r2SCAN+rVV10 predicts that Sr$_{2}$ZnSbN (P2$_{1}$/m) has an electron mass (along b) of 0.57 m_e, an electron mass (at 23° from the normal to the bc plane) of 0.64 m_e and an electron mass (at 23° from c) of 1.5 m_e.
r2SCAN+rVV10 predicts that CaPbSn$_{2}$S$_{4}$ (P2/m) has an electron mass (along b) of 0.087 m_e, an electron mass (along [101]) of 0.14 m_e and an electron mass (along [10−1]) of 0.63 m_e.